crystal  symmetry  functional  result
monoclinic C11H11BrN2O2  P2_1, No. 4  r2SCAN+rVV10  hole effective mass at 4° from the c axis 4.3 m0; effective mass of holes in the b direction 8.2 m0; effective hole mass along a direction tilted 4° from the normal to the b–c plane 12 m0
rhombohedral Na4PmS8Tb3  R-3m, No. 166  r2SCAN meta-GGA  hole eff. mass (ab plane) 1.1 m0; hole mass parallel to the c-axis 1.6 m0
triclinic C6H8O4  P1, No. 1  r2SCAN+rVV10  effective hole mass along a direction 21° from the a axis 3.8 m0; hole effective mass along a direction 20° from [1−10] 12 m0; hole effective mass at 5° from the normal to the ab plane 22 m0
hexagonal H7LiMg2Os  P6_3/mmc, No. 194  r2SCAN meta-GGA  hole eff. mass (ab plane) 4.3 m0; hole mass parallel to the c-axis 3.7 m0
K4MnF6  R-3c  r2SCAN+U  hole eff. mass (ab plane) 39 m0; hole mass parallel to the c-axis 27 m0
orthorhombic Co2FeO4  Imma, No. 74  r2SCAN+U  effective mass of holes in the b direction 1.2 m0; a-axis hole effective mass 1.4 m0; hole mass parallel to the c-axis 8.1 m0
orthorhombic AcBiF8Na2  Pmmm, No. 47  r2SCAN meta-GGA  a-axis hole effective mass 1.5 m0; effective mass of holes in the b direction 3.2 m0
Pd2GeO6  C2/m  r2SCAN+rVV10  hole effective mass along a direction 23° from [101] 1.5 m0; hole effective mass along a direction 19° from [10−1] 5.4 m0; effective mass of holes in the b direction 6.5 m0
monoclinic F2SSn2  C2/m, No. 12  r2SCAN+rVV10  effective mass of holes in the b direction 0.48 m0; effective hole mass along a direction 5° from the a axis 0.56 m0; hole effective mass at 5° from the normal to the ab plane 2.8 m0
Ag2AlAsSe4  I-4  r2SCAN+rVV10  hole eff. mass (ab plane) 0.61 m0; hole mass parallel to the c-axis 0.82 m0
monoclinic GdKS4Si  P2_1, No. 4  r2SCAN+rVV10  effective mass of holes in the b direction 0.49 m0; hole effective mass along a direction 6° from [10−1] 6.2 m0; hole effective mass along a direction 11° from [101] 12 m0
monoclinic NpPbRb2S4  P2/m, No. 10  r2SCAN+rVV10  effective hole mass along a direction 4° from the a axis 0.47 m0; effective mass of holes in the b direction 1.2 m0; hole effective mass at 4° from the normal to the ab plane 3.3 m0
C28H24Cu2N6O12  P-1  r2SCAN+rVV10  hole effective mass along a direction 16° from [1−10] 12 m0; hole effective mass along a direction 21° from [101] 14 m0; hole effective mass along a direction 12° from [11−1] 26 m0
orthorhombic Cu2S3Si  Fdd2, No. 43  r2SCAN meta-GGA  hole mass parallel to the c-axis 0.92 m0; effective mass of holes in the b direction 1.3 m0; a-axis hole effective mass 1.3 m0
monoclinic Ca3N4Pu  C2/m, No. 12  r2SCAN meta-GGA  effective mass of holes in the b direction 0.52 m0; hole effective mass along a direction 8° from [10−1] 42 m0
monoclinic GeO5SrTi  P2_1/c, No. 14  r2SCAN meta-GGA  effective hole mass along a direction tilted 13° from the normal to the b–c plane 1.8 m0; hole effective mass at 13° from the c axis 4.0 m0; effective mass of holes in the b direction 12 m0